crystal; space group; system; functional; remark; result
Sc6Pb2S; P-3m1; -; HSE06 hybrid DFT; -; DOS within ~0.4 eV of EF 0.733 states/eV per atom
LiHZnCO4; Pmn21; P substituting for O (site 3 of 4), 1 in 16; HSE06 hybrid DFT; -; "theoretical largest energy gap near the Fermi level 1.965 eV; theoretical electronic gap between occupied and empty levels 1.908 eV; total spin magnetic moment of the cell 1 Bohr magnetons; largest local magnetic moment (spin contribution) 0.266 Bohr magnetons"
RbAsO₂ (rubidium metaarsenite); Pbcm, orthorhombic; Va_As⁰, 32-atom cell; AM05; -; theoretical electronic gap between occupied and empty levels 0.933 eV
Ni3In; P63/mmc; Bi substituting for Ni, 1 in 18; GGA-PBEsol; -; "total spin magnetic moment of the cell 0.000 Bohr magnetons; largest local magnetic moment (spin contribution) 0.000 Bohr magnetons"
Sr₂RuGa; R3m, rhombohedral; Va_Sr⁰ (site 1 of 2), 28-atom cell, from the pure elements; HSE06 hybrid DFT; doubtful: it includes the strain energy of another functional's geometry; defect formation energy 2.07 eV
Ga₂V₂O₇; C2/m, monoclinic; (110) slab, 4.9 Å film; HISS; doubtful: it includes the strain energy of another functional's geometry; surface formation energy 0.53 J m⁻²
rhombohedral nickel carbide; -; -; M06-SX; -; DOS within ~0.4 eV of EF 0.295 states/eV per atom
PdBiS; P213; neutral Pd-on-S antisite, 24-atom cell, from the pure elements; GGA-PBEsol; -; defect formation energy 1.41 eV
Zr₂N₂Te; P-3m1, trigonal; Va_Te⁰, 30-atom cell; rev-vdW-DF2; -; DOS within ~0.4 eV of EF 0.207 states/eV per atom
PtAg; R-3m, rhombohedral; (0001) slab, 9.4 Å film; r2SCAN meta-GGA; -; DOS within ~0.2 eV of EF 0.671 states/eV per atom
MnAl6; Cmcm; Ni substituting for Al (site 1 of 3), 1 in 24; GGA-PBEsol; -; DOS within ~0.4 eV of EF 0.477 states/eV per atom
CsPb₂Cl₅; Immm, orthorhombic; (100) slab, 6.5 Å film; HSE06 hybrid DFT; -; VBM depth below vacuum 6.76 eV
YCuS₂; P2₁2₁2₁, orthorhombic; (001) slab, 18.5 Å film; r²SCAN+D3(BJ)-ATM; -; theoretical band gap Eg 1.34 eV
Nb₈TaIr₂₃; P4/mmm, tetragonal; -; DFT-LDA; -; DOS within ~0.4 eV of EF 0.488 states/eV per atom
In₃BiSe; P2₁/m, monoclinic; (100) slab, 6.5 Å film; HSE06 hybrid DFT; -; electron work function 4.20 eV
Be₂Si₂NAs₃; C2, monoclinic; -; HSE06 hybrid DFT; -; median optical excitation energy 5.612 eV